r²SCAN gives the (310) surface plane of S4Sc2Zn thiospinel a surface energy of 0.78 J/m².

r²SCAN gives the (133) surface plane of ditantalum silicide (Ta2Si) (Fddd) a surface energy of 2.65 J/m².